| Crystal | Functional | Remark | Reaction energy for separately adsorbed reactants and products [eV] |
|---|---|---|---|
| reaction Al(CH3)(Cp)* → Al(CH3)* + (Cp)* on Al-terminated RuAl(100) | rev-vdW-DF2 | this method puts whole depositions too far uphill | 0.36 |